First-principles data

monoclinic Ta4YbNa3O12 [No. 6] | r2SCAN | O 2p electron count per atom (filled states) 5.0 | EF-referenced center of mass of the occupied O 2p partial DOS -6.13 eV
hexagonal CuPt3Sc3Ge2 [No. 189] | r2SCAN | Sc 3d electron count per atom (filled states) 1.8 | EF-referenced center of mass of the occupied Sc 3d partial DOS -2.43 eV | Pt 5d electron count per atom (filled states) 9.0 | EF-referenced center of mass of the occupied Pt 5d partial DOS -3.89 eV | Cu 3d electron count per atom (filled states) 9.7 | EF-referenced center of mass of the occupied Cu 3d partial DOS -3.16 eV
orthorhombic Ca5Te3O14 [No. 64] | r2SCAN | Te 5s electron count per atom (filled states) 0.7 | occupied Te 5s band centre relative to the VBM -9.48 eV | Te 5p electron count per atom (filled states) 1.2 | occupied Te 5p band centre relative to the VBM -5.48 eV | O 2p electron count per atom (filled states) 5.2 | occupied O 2p band centre relative to the VBM -2.33 eV
monoclinic PuCe2Rb2S6 [No. 12] | r2SCAN+rVV10 | Pu 5f electron count per atom (filled states) 5.2 | EF-referenced center of mass of the occupied Pu 5f partial DOS -0.76 eV | S 3p electron count per atom (filled states) 4.7 | EF-referenced center of mass of the occupied S 3p partial DOS -2.50 eV
tetragonal IrYAsO [No. 129] | r2SCAN | As 4p electron count per atom (filled states) 3.5 | EF-referenced center of mass of the occupied As 4p partial DOS -5.23 eV | O 2p electron count per atom (filled states) 4.9 | EF-referenced center of mass of the occupied O 2p partial DOS -5.06 eV
hexagonal TiTe [No. 194] | r2SCAN | Ti 3d electron count per atom (filled states) 3.0 | EF-referenced center of mass of the occupied Ti 3d partial DOS -1.52 eV | Te 5s electron count per atom (filled states) 1.7 | EF-referenced center of mass of the occupied Te 5s partial DOS -12.27 eV | Te 5p electron count per atom (filled states) 4.6 | EF-referenced center of mass of the occupied Te 5p partial DOS -4.00 eV
trigonal La6Ge3S14 [No. 143] | r2SCAN | S 3p electron count per atom (filled states) 4.6 | occupied S 3p band centre relative to the VBM -2.76 eV
TiGeSi [Fdd2] | r2SCAN | Ti 3d electron count per atom (filled states) 3.1 | EF-referenced center of mass of the occupied Ti 3d partial DOS -1.82 eV | Ge 4s electron count per atom (filled states) 1.4 | EF-referenced center of mass of the occupied Ge 4s partial DOS -8.66 eV | Ge 4p electron count per atom (filled states) 2.8 | EF-referenced center of mass of the occupied Ge 4p partial DOS -3.95 eV
hexagonal CuFe3Zr3Ge2 [No. 189] | r2SCAN | Ge 4s electron count per atom (filled states) 1.4 | EF-referenced center of mass of the occupied Ge 4s partial DOS -9.25 eV | Ge 4p electron count per atom (filled states) 3.3 | EF-referenced center of mass of the occupied Ge 4p partial DOS -3.08 eV
monoclinic RhCoTi2As2 [No. 6] | r2SCAN | As 4s electron count per atom (filled states) 1.6 | occupied As 4s band centre relative to the VBM -11.77 eV | As 4p electron count per atom (filled states) 3.9 | occupied As 4p band centre relative to the VBM -3.97 eV
monoclinic Ce2RbCl6 [No. 15] | r2SCAN+U | Rb 4p electron count per atom (filled states) 6.0 | occupied Rb 4p band centre relative to the VBM -13.19 eV | Ce 5d electron count per atom (filled states) 1.1 | occupied Ce 5d band centre relative to the VBM -5.82 eV | Ce 4f electron count per atom (filled states) 1.4 | occupied Ce 4f band centre relative to the VBM -0.84 eV
orthorhombic Ga4In2Mg [No. 65] | r2SCAN | Ga 4p electron count per atom (filled states) 2.1 | EF-referenced center of mass of the occupied Ga 4p partial DOS -3.83 eV
rhombohedral SnCu3Cs2F12 [No. 166] | r2SCAN+U | Cs 5p electron count per atom (filled states) 6.0 | occupied Cs 5p band centre relative to the VBM -5.69 eV | Cu 3d electron count per atom (filled states) 9.1 | occupied Cu 3d band centre relative to the VBM -2.44 eV | Sn 5s electron count per atom (filled states) 0.5 | occupied Sn 5s band centre relative to the VBM -6.79 eV
orthorhombic RhNi14Mo [No. 38] | r2SCAN | Mo 4d electron count per atom (filled states) 5.4 | EF-referenced center of mass of the occupied Mo 4d partial DOS -3.58 eV | Ni 3d electron count per atom (filled states) 8.8 | EF-referenced center of mass of the occupied Ni 3d partial DOS -2.24 eV | Rh 4d electron count per atom (filled states) 8.3 | EF-referenced center of mass of the occupied Rh 4d partial DOS -3.58 eV
monoclinic NpCu2Br6 [No. 14] | r2SCAN+U+rVV10 | Cu 3d electron count per atom (filled states) 9.8 | occupied Cu 3d band centre relative to the VBM -1.72 eV | Np 6d electron count per atom (filled states) 2.2 | Np 5f electron count per atom (filled states) 3.9 | occupied Np 5f band centre relative to the VBM -0.78 eV | Br 4p electron count per atom (filled states) 5.3
orthorhombic SnZn2Ti3 [No. 65] | r2SCAN | Sn 5p electron count per atom (filled states) 3.5 | EF-referenced center of mass of the occupied Sn 5p partial DOS -3.54 eV
triclinic C12H8AgN3O3S [No. 2] | r2SCAN+rVV10 | Ag 4d electron count per atom (filled states) 9.8 | occupied Ag 4d band centre relative to the VBM -1.82 eV | C 2p electron count per atom (filled states) 2.7 | occupied C 2p band centre relative to the VBM -5.41 eV | O 2p electron count per atom (filled states) 4.5 | occupied O 2p band centre relative to the VBM -3.57 eV
cubic Ga7Sr8 [No. 198] | r2SCAN | Ga 4s electron count per atom (filled states) 1.4 | EF-referenced center of mass of the occupied Ga 4s partial DOS -5.69 eV | Ga 4p electron count per atom (filled states) 2.9 | EF-referenced center of mass of the occupied Ga 4p partial DOS -1.70 eV
rhombohedral La2CF [No. 160] | r2SCAN | La 5d electron count per atom (filled states) 1.9 | EF-referenced center of mass of the occupied La 5d partial DOS -2.33 eV | La 4f electron count per atom (filled states) 0.2 | EF-referenced center of mass of the occupied La 4f partial DOS -2.35 eV | C 2p electron count per atom (filled states) 3.0 | EF-referenced center of mass of the occupied C 2p partial DOS -1.81 eV
hexagonal SnCuLa3Se7 [No. 173] | r2SCAN+rVV10 | La 5d electron count per atom (filled states) 1.8 | La 4f electron count per atom (filled states) 0.2 | occupied La 4f band centre relative to the VBM -1.39 eV | Cu 3d electron count per atom (filled states) 9.7 | occupied Cu 3d band centre relative to the VBM -1.55 eV | Sn 5s electron count per atom (filled states) 1.2
tetragonal CrFeSr2AsO3 [No. 129] | r2SCAN | Fe 3d electron count per atom (filled states) 6.7 | occupied Fe 3d band centre relative to the VBM -2.97 eV | Cr 3d electron count per atom (filled states) 4.2 | occupied Cr 3d band centre relative to the VBM -2.87 eV | As 4s electron count per atom (filled states) 1.7 | occupied As 4s band centre relative to the VBM -11.48 eV
cubic TlNaRb2F6 [No. 225] | r2SCAN | Rb 4p electron count per atom (filled states) 6.0 | occupied Rb 4p band centre relative to the VBM -7.09 eV | Tl 6s electron count per atom (filled states) 0.6 | occupied Tl 6s band centre relative to the VBM -4.27 eV | Tl 6p electron count per atom (filled states) 0.6 | occupied Tl 6p band centre relative to the VBM -2.18 eV
monoclinic NbFeRbTe3 [No. 11] | r2SCAN+rVV10 | Te 5s electron count per atom (filled states) 1.8 | EF-referenced center of mass of the occupied Te 5s partial DOS -11.63 eV | Te 5p electron count per atom (filled states) 4.5 | EF-referenced center of mass of the occupied Te 5p partial DOS -3.23 eV
tetragonal In4ScLa3 [No. 123] | r2SCAN | La 5d electron count per atom (filled states) 2.2 | EF-referenced center of mass of the occupied La 5d partial DOS -1.75 eV | La 4f electron count per atom (filled states) 0.1 | EF-referenced center of mass of the occupied La 4f partial DOS -1.02 eV | Sc 3d electron count per atom (filled states) 1.8 | EF-referenced center of mass of the occupied Sc 3d partial DOS -1.64 eV